First-principles data

H-covered diamond(111), reaction CH3(g) + H* → CH4(g) (abstraction by a radical) at a surface C atom, 0.88 nm² cell by transition-state theory on rev-vdW-DF2//r²SCAN+rVV10 (remark: r2SCAN+rVV10 missed its lab check on barriers) → log10 of the rate of crossing the barrier in s⁻¹ (from the gas at 1 Torr, per free site, 700 °C) 3.2, log10 of the rate of crossing the barrier in s⁻¹ (from the gas at 1 Torr, per free site, 900 °C) 3.4, log10 of the rate of crossing the barrier in s⁻¹ (from the gas at 1 Torr, per free site, 1100 °C) 3.5
β-Si3N4 (10-10) facet taken from the bare state to a loading of 2.3 adsorbed HF per nm², cell area 1.32 nm² by r²SCAN+rVV10 (remark: a rebuilt layer, which a real surface needn't reach; from a provisional projection) → mean F-Si ICOHP (added F bonded to 1 Si) -8.84 eV, mean F-Si bond order ICOBI (added F bonded to 1 Si) 0.67
2H-WSe2, Sn on the Se site by DD-RSH-CAM → distance from the Sn atom to its nearest neighbour, W (charge -2) 2.79 Å, displacement of the Sn atom from the lattice site (charge -2) 0.37 Å
rearranged OH-terminated amorphous Al2O3 with 5.4 OH/nm² replaced by F, cell area 1.11 nm² by HSE06//r²SCAN+rVV10 (remark: a rebuilt layer, which a real surface needn't reach; one patch of a glass that a learned potential made) → highest occupied level of the slab's upper half (relative to vacuum) -8.31 eV, lowest unoccupied level of the slab's upper half (relative to vacuum) -2.20 eV
ZrCp(NMe2)3 adsorbed on dried amorphous SiO2, with strained, exposed Si and 1.4 free OH per nm², coverage 0.69 per nm², reacted: split into ZrC9H17N2 (on O) and C2H6N (on Si), 1 Zr-N bond opened by r²SCAN+rVV10 (remark: this method missed its lab check; one small patch, and a learned potential made the glass; the surface is metastable, as it has a lower form; other products may be lower) → reactive adsorption energy from the gas (negative if exothermic) -3.92 eV
gas-phase dissociative ionization e⁻ + AlCl2(NEtMe) → AlCl(NEtMe)⁺ (rearranged) + Cl + 2 e⁻ by CCSD(T)//ωB97X-D3(BJ) (remark: not checked against measurements) → thermochemical threshold energy at 0 K 11.73 eV
pristine Mo(110), surface Mo atom (bonded to 10 Mo, and to S of the adsorbate; level with the adsorbate-free surface's top heavy atom; one of 3 alike) beside reacted COS (split into CO (on Mo) and S (on Mo)), areal coverage of 0.89 per square nanometer by r²SCAN ΔSCF on r²SCAN+rVV10 geometries (remark: its lab check passed, but had no case like this; other products may be lower) → core-level Mo 3d5/2 binding energy (from the Fermi level, calibrated to one measured line) 227.83 eV, core-level Mo 3d5/2 binding-energy shift (relative to the substrate's own line) -0.07 eV, initial-state part of the Mo 3d5/2 shift (relative to the substrate's own line) 0.03 eV, final-state (screening) part of the Mo 3d5/2 shift (relative to the substrate's own line) -0.10 eV
AlP (F-43m), Be on Al's site at the intrinsic stacking fault on (111), charge -1, relative to its site in the bulk on the polar fault's lower-energy side by PBEsol on rescaled r²SCAN geometries (VASP) (remark: not checked against measurements; uncertain by about 0.005 eV from the potential step across the fault) → site energy (0.4 Å from the fault's middle towards the cation face, in hexagonal stacking) 0.049 eV, site energy (2.8 Å from the fault's middle towards the anion face, in hexagonal stacking) 0.022 eV, site energy (5.9 Å from the fault's middle towards the anion face, in cubic stacking) -0.001 eV